First-principles data

r²SCAN+rVV10 run on CsPbBiSe3 in #156, ISPIN = 1 finished: calculated density = 6.75 g/cc, E_coh per atom = 3.26 eV atom⁻¹
r2SCAN run on Ca3Cu2O4Cl2 in #139 finished: calculated density = 4.00 g/cc, formation energy with respect to competing phases = -5 meV atom⁻¹, E_coh per atom = 4.77 eV atom⁻¹